DFT results

When tricarbonyl(trimethylenemethane)ruthenium adsorbed on a full inhibitor layer of diethyl disulfide (bound by Et2S2 → 2 C2H5S*; 2.8 per nm²) on bare TiN(100) surface (1.78 nm² surface unit cell) is calculated with r²SCAN+rVV10 (remark: its electronic state is in doubt), the shortest distance from the molecule's C to an inhibitor's H is 2.74 angstrom, the vertical distance of the precursor's Ru above the undisturbed layer's highest heavy atom is 3.0 angstrom and the net Bader charge on the adsorbed molecule is 0.00 e.